1. Sr7Mn4O15 (P21/c): r2SCAN+U, for its lowest face specific surface energy 0.99 J/m², ionization potential of the surface 3.83 eV